First-principles data

Crystal; Symmetry; Case; Method; Remark; Result
GaBP2; #156; (11-20)-plane biaxial strain: -0.8%; r2SCAN; -; volume per atom 15.6 Å³/atom
Co3Fe2Mn5; #123; -; PET-OMat-S (machine-learned potential); -; volume per atom 11.3 Å³/atom
IrLaGe3; #107; -; optB88-vdW; -; average DOS within approximately ±0.2 eV of the Fermi level 0.328 states/eV per atom
MoNbSi; #62; at 10 GPa; r2SCAN; -; "cell length a 6.724 Å; b-axis length 3.329 Å; unit-cell edge length c 7.969 Å; density 8.079 g/cm^3; ⟨dNN⟩ 2.491 Å; distance from molybdenum to the closest atom in its first coordination shell 2.442 Å"
InGeP; #156; (0001)-plane biaxial strain: +0.75%; PET-OMat-S (machine-learned potential); -; "E_strain 1.126 meV per atom; average in-plane stress (tensile positive) 0.925 GPa"
Ni2CoSi4; #166; -; r2SCAN; -; volume per atom 12.7 Å³/atom
PbCd2S3; #164; -; MACE-MPA-0 (machine-learned potential); -; minimum optical phonon frequency ω_min at the Γ point (imaginary modes negative) 35.19 1/cm
C20H16Br4InS8Se8; #2; -; sX-LDA; -; calculated energy gap 0.00 eV
BiCdZn3; #11; -; PBEsol; -; calculated energy gap 0.00 eV
Sn3Cd2ZnO6; #99; at 6 GPa; rev-vdW-DF2; -; "cell length a 3.958 Å; unit-cell edge length c 11.33 Å; density 6.944 g/cm^3; ⟨dNN⟩ 2.170 Å; distance from tin to the closest atom in its first coordination shell 2.206 Å; longest Sn bond length in the first coordination shell 2.332 Å"
TaTi2MgO6; #146; (0001)-plane biaxial strain: +0.8%; PBEsol; -; calculated energy gap 0.00 eV
Co3ZrTi2; #123; using the Hf2ZrCo3 cell parameters; r2SCAN; doubtful; net spin moment 0.47 μB/atom
Rb2RuF6; P-3m1; -; LDA; -; "average DOS within approximately ±0.2 eV of the Fermi level 0.856 states/eV per atom; spin polarization near the Fermi level -100 %; maximum atom-resolved spin moment 1.500 μB"
Cu3FeC6N6; #162; -; MACE-MPA-0 (machine-learned potential); -; formation energy per atom 0.23 eV/atom
ordered Hg0.5Zn0.5Se0.5Te0.5; #31; -; PET-OMAD-S (machine-learned potential); -; "Hill shear modulus 17.32 GPa; Young's modulus (Voigt–Reuss–Hill average) 46.36 GPa; Voigt-Reuss-Hill Poisson ratio ν_VRH 0.339; aggregate compressional wave velocity VP 3.176 km s⁻¹; transverse elastic wave velocity in the polycrystal 1.569 km s⁻¹; Debye temperature from elastic wave velocities 172.9 K"
Ti2MoCo6Ni3; R3m; -; HSE06; -; average DOS within approximately ±0.4 eV of the Fermi level 0.469 states/eV per atom